crystal  space group  system  functional  distance between P and its nearest neighbor S in the -1 charge state [Å]  P off-site displacement, q = -1 [Å]
Ge4SeS3  P-1  P on Ge's site, an ordered alloy, on the 2i site with 2 S + 1 Se neighbours at a mean 2.47 Å  r2SCAN+rVV10  2.15  0.84